F-substituted GaN(0001) (5.7 N per nm² → 3 F each, F/Ga_top = 3/4), 1.05 nm² supercell by HSE06//r2SCAN+rVV10 (remark: a rebuilt layer, which a real surface needn't reach; the polar slab has an unscreened field) → vacuum level shift relative to the unmodified surface, referenced to the electrostatic potential deep in the slab 0.81 eV